Simulation summary

formula & space group & system & theory & remark & result \\
\hline
Ta5Cr2 & R-3m & -0.75% biaxial strain in the (0001) plane & optB86b-vdW & - & density of states within about 0.2 eV of the Fermi level 1.095 states/eV per atom \\
Sc5HfAu4 & P4/mmm & - & r2SCAN & - & density of states within about 0.2 eV of the Fermi level 0.710 states/eV per atom; shear modulus (Hill average) 44.33 GPa; Young's modulus (Hill average) 116.5 GPa; elastic constant C11 155.0 GPa; elastic constant C12 77.07 GPa; elastic constant C13 84.40 GPa \\
NbSSe & P3m1 & on the lattice of MoSSe & rev-vdW-DF2 & - & density of states within about 0.2 eV of the Fermi level 0.942 states/eV per atom \\
TiCoPtAl & I-4m2, No. 119 & - & HSE06 & - & density of states within about 0.2 eV of the Fermi level 0.095 states/eV per atom \\
Y2Ni4InSi3 & P-4m2, No. 115 & - & r2SCAN & - & density of states within about 0.2 eV of the Fermi level 0.546 states/eV per atom \\
CrNi6Sb & P4/mmm & - & WC & - & density of states within about 0.2 eV of the Fermi level 1.041 states/eV per atom; spin polarisation near the Fermi level 53.82 %; largest spin moment on one atom 2.258 μB \\
Rh3Pb2S2 & R-3m, No. 166 & +1.6% (0001) biaxial strain, out-of-plane dimension fixed & TPSS & - & density of states within about 0.2 eV of the Fermi level 0.584 states/eV per atom \\
TaMoC2 & P-6m2, No. 187 & +4.5% shear deformation between [0001] and [11-20] & PBEsol & - & density of states within about 0.2 eV of the Fermi level 0.506 states/eV per atom; mean Fermi velocity 3.744 10⁵ m/s; energy relative to the unstrained cell 11.83 meV/atom; shear stress 7.708 GPa \\
TiV2Cr & Fm-3m & - & HISS & - & density of states within about 0.2 eV of the Fermi level 1.245 states/eV per atom; mean Fermi velocity 4.053 10⁵ m/s; elastic constant C11 224.7 GPa; elastic constant C12 196.3 GPa; elastic constant C44 -152.5 GPa \\
Hf2ZrTiSi4 & Pm, No. 6 & - & WC & - & density of states within about 0.2 eV of the Fermi level 0.273 states/eV per atom \\
CsCl-type InSe & Pm-3m, No. 221 & - & LDA & - & density of states within about 0.2 eV of the Fermi level 0.477 states/eV per atom; mean Fermi velocity 6.951 10⁵ m/s \\
MgPd5Hg2 & I4/mmm, No. 139 & - & GAM & doubtful: it relaxed to a cell whose proportions differ from the given one's by over 8% & density of states within about 0.2 eV of the Fermi level 0.293 states/eV per atom \\
Nb7Ru & Im-3m & +3% uniaxial strain along [001] & mBEEF & - & density of states within about 0.2 eV of the Fermi level 1.034 states/eV per atom \\
AuS & Fm-3m & - & rev-vdW-DF2 & - & density of states within about 0.2 eV of the Fermi level 0.465 states/eV per atom; mean Fermi velocity 9.891 10⁵ m/s; energy relative to the P21/c structure 169.9 meV/atom \\
Cr2CoGe & P4/mmm, No. 123 & - & optPBE-vdW & - & density of states within about 0.2 eV of the Fermi level 1.004 states/eV per atom; mean Fermi velocity 2.053 10⁵ m/s \\
CoPd5 & Cmmm, No. 65 & at 7.5 GPa & r2SCAN & doubtful: the run may have ended in a false, metastable or unconverged electronic or spin state & density of states within about 0.2 eV of the Fermi level 1.027 states/eV per atom; spin polarisation near the Fermi level -61.36 %; largest spin moment on one atom 2.304 μB \\
NbRu2Al3 & P4/mmm & +3.38% shear strain between [001] and [100] & LDA & - & density of states within about 0.2 eV of the Fermi level 0.716 states/eV per atom; energy relative to the unstrained cell 6.318 meV/atom; shear stress 4.276 GPa \\
SrTaO3 & I4/mcm & - & r2SCAN & - & density of states within about 0.2 eV of the Fermi level 0.244 states/eV per atom \\
TaTiPt2 & P4/mmm & - & r2SCAN & - & density of states within about 0.2 eV of the Fermi level 1.043 states/eV per atom; mean Fermi velocity 4.391 10⁵ m/s \\
TaPtSe3Te & Cm, No. 8 & (100) biaxial strain, ε = -1% & rev-vdW-DF2 & - & density of states within about 0.2 eV of the Fermi level 0.576 states/eV per atom; energy relative to the unstrained cell 1.751 meV/atom; mean in-plane stress, positive in tension -1.241 GPa \\
In3Se4 & R-3m, No. 166 & - & optB88-vdW & - & density of states within about 0.2 eV of the Fermi level 0.164 states/eV per atom \\
HfMnTe4 & P-3m1, No. 164 & - & MGGAC & - & density of states within about 0.2 eV of the Fermi level 0.308 states/eV per atom; spin polarisation near the Fermi level 71.75 %; largest spin moment on one atom 3.743 μB \\
V3Cr2C2N3 & R3m, No. 160 & - & LDA (VWN) & - & density of states within about 0.2 eV of the Fermi level 0.878 states/eV per atom; spin polarisation near the Fermi level 27.13 %; largest spin moment on one atom 2.066 μB \\
Ca2Cd3Cu2 & C2/m, No. 12 & (001) biaxial strain, ε = -0.8% & BLYP & - & density of states within about 0.2 eV of the Fermi level 0.446 states/eV per atom \\
Ca2Au4Zn3Ga & P-4m2, No. 115 & - & MS-B86bl & doubtful & density of states within about 0.2 eV of the Fermi level 0.409 states/eV per atom \\
Al2B3N3As2 & R3m, No. 160 & in the Al2B3N3P2 lattice & rev-vdW-DF2 & - & density of states within about 0.2 eV of the Fermi level 0.132 states/eV per atom \\
CuWS2Se2 & P-3m1 & - & TM & - & density of states within about 0.2 eV of the Fermi level 0.787 states/eV per atom \\
Hf3TiCu2 & Amm2, No. 38 & - & rMS-RPBEl & - & density of states within about 0.2 eV of the Fermi level 0.526 states/eV per atom \\
RuPtAgAl & F-43m & - & r²SCAN+SOC & doubtful: the average over energy may be far from the value at the Fermi level itself, and can even change the other way & density of states within about 0.2 eV of the Fermi level 0.871 states/eV per atom \\
BaMgCu & P4/nmm, No. 129 & in the BaMgAu lattice & sX-LDA & - & density of states within about 0.2 eV of the Fermi level 0.739 states/eV per atom \\
Ta3Ir4Al & P4/mmm & - & PBEsol+SOC & - & density of states within about 0.2 eV of the Fermi level 0.629 states/eV per atom \\
CaCrIrGe2 & I-4m2, No. 119 & - & PBEsol & - & density of states within about 0.2 eV of the Fermi level 0.477 states/eV per atom; spin polarisation near the Fermi level 17.17 %; largest spin moment on one atom 2.446 μB; orbital moment of the most magnetic element 0.079 μB \\